Computed values

Cs2SiS3 (space group C2/m), +2% uniaxial strain along [100]; HSE; distance from S to its farthest first-shell neighbor: 2.197 Å; avg. transverse strain ε$_T$: -0.416 %
In$_5$As$_3$S$_3$ (space group #25); HSE; distance from S to its farthest first-shell neighbor: 2.558 Å
Pb7S5Se2 (space group C2/m), +3% biaxial strain in the (001) plane; HSE; distance from S to its farthest first-shell neighbor: 3.093 Å; out-of-plane strain normal to (001): -2.473 %
Ag2HgSnSTe3 (space group Cm), -0.8% biaxial strain in the (010) plane; r²SCAN; distance from S to its farthest first-shell neighbor: 2.759 Å; out-of-plane strain normal to (010): 0.732 %
MgCdHg$_4$S$_6$ (space group #8), -1.6% uniaxial strain along [100]; HSE; distance from S to its farthest first-shell neighbor: 2.570 Å; avg. transverse strain ε$_T$: 0.560 %
C$_6$H$_4$Br$_2$O$_2$S (space group #7), -2% biaxial strain in the (001) plane; r²SCAN+D3(BJ); distance from S to its farthest first-shell neighbor: 1.725 Å; out-of-plane strain normal to (001): 0.962 %
C10H4Cl5NO2S (space group P-1), -2% uniaxial strain along [001]; r²SCAN+D3(BJ); distance from S to its farthest first-shell neighbor: 1.775 Å; avg. transverse strain ε$_T$: 0.877 %
wurtzstannite copper cadmium germanium sulfide, +0.8% uniaxial strain along [001]; HSE; distance from S to its farthest first-shell neighbor: 2.562 Å; avg. transverse strain ε$_T$: -0.201 %